{"compound": "MgCu2SiSeTe3", "space_group": "Cm", "system": "(001) in-plane biaxial strain of +2.25%, no out-of-plane cell relaxation", "method": "PBEsol", "minimum optical phonon frequency ω_min at the Γ point (imaginary modes negative) [cm⁻¹]": 50.15}
{"compound": "oxygen (O)", "space_group": "Cmcm", "method": "PET-OMat-S+D3(BJ) (machine-learned potential)", "minimum optical phonon frequency ω_min at the Γ point (imaginary modes negative) [cm⁻¹]": 67.61}
{"compound": "Zr6CoSe2", "space_group": "P-62m", "method": "PBEsol", "minimum optical phonon frequency ω_min at the Γ point (imaginary modes negative) [cm⁻¹]": 112.2, "ab-plane electron-phonon resistivity at room temperature [uOhm cm]": 98.35, "c-axis resistivity due to electron-phonon scattering at room temperature [uOhm cm]": 17.97, "EPC constant λ": 0.352, "mean free path le of conduction electrons at room temperature [nm]": 4.610}
{"compound": "MgAl2TiO6", "space_group": "R-3", "method": "PET-OMat-S (machine-learned potential)", "modulus of rigidity (Hill average) [GPa]": 85.14, "Hill Young's modulus EH [GPa]": 210.7, "elastic stiffness constant C11 [GPa]": 371.5, "elastic stiffness constant C12 [GPa]": 102.2, "elastic stiffness constant C13 [GPa]": 41.31, "elastic stiffness constant C33 [GPa]": 183.2}
{"compound": "Fr2Cs3NaH6", "space_group": "Cm", "method": "r2SCAN+SOC", "atomic volume [Å³ per atom]": 29.5}
{"compound": "CoNi5Al2", "space_group": "I4/mmm", "method": "r2SCAN+rVV10", "atomic volume [Å³ per atom]": 11.0}
{"compound": "VMo2Mn", "space_group": "F-43m", "method": "HSE06", "polycrystalline longitudinal sound velocity [km/s]": 7.040, "transverse sound velocity vt of the polycrystalline aggregate [km/s]": 3.926, "Debye temperature (elastic) [K]": 545.8}
{"compound": "BaCaMg", "space_group": "I4mm", "system": "(110) plane strained biaxially by -1%", "method": "LDA", "calculated bandgap energy [eV]": 0.00}
{"compound": "wurtzite beryllium telluride", "system": "(0001) plane strained biaxially by +1.2%", "method": "r2SCAN", "atomic volume [Å³ per atom]": 23.2}
{"compound": "Ag2Au3Zn", "space_group": "P4/mmm", "method": "PBEsol", "minimum optical phonon frequency ω_min at the Γ point (imaginary modes negative) [cm⁻¹]": 45.95}
{"compound": "YCd2NbO6", "space_group": "R3", "method": "PBEsol", "atomic volume [Å³ per atom]": 13.1}
{"compound": "KCaSb", "space_group": "P4/nmm", "method": "r2SCAN", "conduction-band effective mass [m₀]": 0.70}